Simulation summary

At the DFT (PBE) level, the neutral arsenic vacancy in CuAu-ordered GaP₀.₅As₀.₅ (supercell size: 32 atoms, reference: pure elements) (remark: doubtful: it includes the strain energy of another functional's geometry) shows a formation enthalpy of 2.50 eV.

At the r²SCAN+D3(BJ) level, a 2D sheet of ZnGa₂S₄ (space group R-3m) (2-layer slab) shows a theoretical energy band gap of 1.67 eV.